Simulation summary

RPBE-D3//r²SCAN+rVV10 gives SiH3(NMe2) adsorbed on bare monoclinic ZrO2(001) (adsorbed as the whole molecule, 0.93 per square nanometre) (remark: not checked against measurements; the surface is metastable, as it has a lower form; at best metastable, as a reacted form is lower in r2SCAN+rVV10) an energy of adsorption, negative when adsorption is favorable of -1.26 eV.
rev-vdW-DF2//r²SCAN+rVV10 gives ZrCl₄ adsorbed on GaN(0001) with 3/4 ML Cl (three Cl per four top Ga atoms) (adsorbed as the whole molecule, 0.95 per square nanometre) (remark: not checked against measurements; the slab has an unscreened polarization field; a bond of the surface opens) an energy of adsorption, negative when adsorption is favorable of -0.22 eV.